Simulation summary

According to r2SCAN+rVV10, tetragonal TiSn2O6 (space group P4_2/mnm) has a density of 6.14 g/cm3, an energy relative to the most stable decomposition products of 31 meV atom⁻¹ and a crystal binding energy relative to isolated atoms of 5.61 eV atom⁻¹. At the r2SCAN level, monoclinic CaPbGeO5 (space group C2/c) shows a density of 6.08 g/cm3 and a crystal binding energy relative to isolated atoms of 4.82 eV atom⁻¹. According to r2SCAN, orthorhombic Ba2UN3 (space group Cmme) has a density of 7.21 g/cm3, an energy relative to the most stable decomposition products of 37 meV atom⁻¹ and a crystal binding energy relative to isolated atoms of 5.16 eV atom⁻¹. According to r2SCAN, L12 ScIr3 has a density of 17.17 g/cm3, an energy relative to the most stable decomposition products of 7 meV atom⁻¹, a crystal binding energy relative to isolated atoms of 6.99 eV atom⁻¹ and a density of states at the Fermi level of 1.07 per eV per atom. At the r2SCAN level, cubic Mg2PdSn (space group F-43m) shows a density of 6.11 g/cm3, a crystal binding energy relative to isolated atoms of 3.00 eV atom⁻¹ and a density of states at the Fermi level of 0.283 per eV per atom. At the revTPSS level, hexagonal Y6CoBi2 (space group P-62m) shows a density of 6.85 g/cm3 and a density of states at the Fermi level of 1.46 per eV per atom. At the r2SCAN+D4 level, CdI2-type ZrTe2 shows a density of 6.08 g/cm3, an energy relative to the most stable decomposition products of -78 meV atom⁻¹ and a density of states at the Fermi level of 0.17 per eV per atom. In experiments on ZrTe2 (P-3m1), the density is 6.38 g/cm³. According to r2SCAN, trigonal LaIr2O6 (space group P-31m) has a density of 8.38 g/cm3, an energy relative to the most stable decomposition products of 56 meV atom⁻¹ and a crystal binding energy relative to isolated atoms of 5.57 eV atom⁻¹. At the r2SCAN level, orthorhombic Cu2GeTe2S (space group Imm2) shows a density of 5.67 g/cm3, an energy relative to the most stable decomposition products of 57 meV atom⁻¹, a crystal binding energy relative to isolated atoms of 3.36 eV atom⁻¹ and a density of states at the Fermi level of 0.22 per eV per atom. At the r2SCAN level, MgZn2N2 (space group Ibca) shows a density of 5.19 g/cm3 and an energy relative to the most stable decomposition products of 0 meV atom⁻¹. According to r2SCAN, calcium-ferrite-type CaGa2O4 (space group Pnma) has a density of 5.63 g/cm3, an energy relative to the most stable decomposition products of 8 meV atom⁻¹ and a crystal binding energy relative to isolated atoms of 5.18 eV atom⁻¹. According to r2SCAN, triclinic Sc2Zr5O13 (space group P1) has a density of 5.46 g/cm3, an energy relative to the most stable decomposition products of 37 meV atom⁻¹ and a crystal binding energy relative to isolated atoms of 7.41 eV atom⁻¹. Experimentally, Sc2Zr5O13 (R-3) has a density of 5420 kg/m³. At the r2SCAN level, HfOs (space group Pm-3m) shows a density of 17.93 g/cm3, an energy relative to the most stable decomposition products of -236 meV atom⁻¹, a crystal binding energy relative to isolated atoms of 8.01 eV atom⁻¹ and a density of states at the Fermi level of 0.13 per eV per atom. According to r2SCAN+rVV10, orthorhombic MgB4 (space group Pnma) has a density of 2.53 g/cm3, an energy relative to the most stable decomposition products of -3 meV atom⁻¹ and a crystal binding energy relative to isolated atoms of 5.58 eV atom⁻¹. Experiment gives it a density of 2.495 g/cm³ (pycnometry). According to r2SCAN, MgS (space group F-43m) has a density of 2.06 g/cm3, an energy relative to the most stable decomposition products of 31 meV atom⁻¹ and a crystal binding energy relative to isolated atoms of 3.98 eV atom⁻¹. Experiment gives MgS (Fm-3m) a cohesive energy of 739 kJ/mol (heats of formation). Experiment gives MgS (cubic, Fm-3m) a density of 2.68 g/cm³ (298 K). At the r2SCAN level, tetragonal La2Ni3ZnSi4 (space group P-4m2) shows a density of 6.34 g/cm3, an energy relative to the most stable decomposition products of 4 meV atom⁻¹, a crystal binding energy relative to isolated atoms of 4.93 eV atom⁻¹ and a density of states at the Fermi level of 0.39 per eV per atom. According to LDA, Cr2GaC MAX phase has a density of 7.37 g/cm3, an energy relative to the most stable decomposition products of -13 meV atom⁻¹ and a density of states at the Fermi level of 0.76 per eV per atom. Measurements on Cr2GaC (P63/mmc) find a density of 6.81 g/cm³ (theoretical density from lattice parameters). According to r2SCAN+rVV10, monoclinic AcSeBr (space group P2_1/c) has a density of 6.01 g/cm3, an energy relative to the most stable decomposition products of 31 meV atom⁻¹ and a crystal binding energy relative to isolated atoms of 5.03 eV atom⁻¹. According to r2SCAN, rhombohedral KErTe2 (space group R-3m) has a density of 5.47 g/cm3 and an energy relative to the most stable decomposition products of -149 meV atom⁻¹. According to r2SCAN, Sm2InTe (space group Cmcm) has a density of 7.46 g/cm3, an energy relative to the most stable decomposition products of -18 meV atom⁻¹ and a density of states at the Fermi level of 0.48 per eV per atom. According to r2SCAN, BaSrInSbO6 (space group F-43m) has a density of 6.66 g/cm3, an energy relative to the most stable decomposition products of 25 meV atom⁻¹ and a crystal binding energy relative to isolated atoms of 4.95 eV atom⁻¹. At the r2SCAN level, orthorhombic Ti6InBi (space group Amm2) shows a density of 6.85 g/cm3, an energy relative to the most stable decomposition products of 9 meV atom⁻¹, a crystal binding energy relative to isolated atoms of 4.28 eV atom⁻¹ and a density of states at the Fermi level of 0.74 per eV per atom. According to r2SCAN+D4, triclinic ordered GeSe0.875S0.125 (space group P-1) has a density of 5.12 g/cm3 and an energy relative to the most stable decomposition products of 20 meV atom⁻¹. At the r2SCAN level, tetragonal AgMg2AlTe4 (space group I-42m) shows a density of 4.46 g/cm3, an energy relative to the most stable decomposition products of 5 meV atom⁻¹ and a crystal binding energy relative to isolated atoms of 3.11 eV atom⁻¹. At the r2SCAN level, G-La2Si2O7 (space group P21/c) shows a density of 4.69 g/cm3, an energy relative to the most stable decomposition products of 5 meV atom⁻¹ and a crystal binding energy relative to isolated atoms of 6.86 eV atom⁻¹. Experimentally, La2Si2O7 (P21/c) has a density of 4.85 g/cm³ (monoclinic). At the r2SCAN+rVV10 level, chalcopyrite ZnSiAs2 (space group I-42d) shows a density of 4.76 g/cm3, an energy relative to the most stable decomposition products of -112 meV atom⁻¹ and a crystal binding energy relative to isolated atoms of 3.42 eV atom⁻¹. Measurements on ZnSiAs2 (I-42d) find a density of 4.7 g/cm³ (chalcopyrite). According to vdW-DF3-opt2, tetragonal ThMgC (space group P4/nmm) has a density of 7.42 g/cm3, an energy relative to the most stable decomposition products of -17 meV atom⁻¹ and a density of states at the Fermi level of 0.27 per eV per atom. According to r2SCAN+D4, hexagonal Cd(OH)Cl (space group P6_3mc) has a density of 4.61 g/cm3 and an energy relative to the most stable decomposition products of -32 meV atom⁻¹. According to r2SCAN+rVV10, cubic TiMo (space group Pm-3m) has a density of 7.68 g/cm3, a crystal binding energy relative to isolated atoms of 5.46 eV atom⁻¹ and a density of states at the Fermi level of 1.788 per eV per atom. According to r2SCAN+rVV10, Ni4Pd5 (space group Immm) has a density of 10.82 g/cm3, an energy relative to the most stable decomposition products of 33 meV atom⁻¹, a crystal binding energy relative to isolated atoms of 4.64 eV atom⁻¹ and a density of states at the Fermi level of 0.96 per eV per atom. According to r2SCAN+rVV10, SO3 (space group P21/c) has a density of 2.62 g/cm3, an energy relative to the most stable decomposition products of -205 meV atom⁻¹ and a crystal binding energy relative to isolated atoms of 4.07 eV atom⁻¹. In the lab, it shows a density of 2.42 g/cm³ (asbestos-like form). In the lab, SO3 (phase not stated) shows a cohesive energy of 1480.8 kJ/mol, or 3.8369 eV per atom (enthalpy of atomisation at 298 K). At the r2SCAN+U level, rhombohedral LiVF3 (space group R3c) shows a density of 3.51 g/cm3 and an energy relative to the most stable decomposition products of 23 meV atom⁻¹.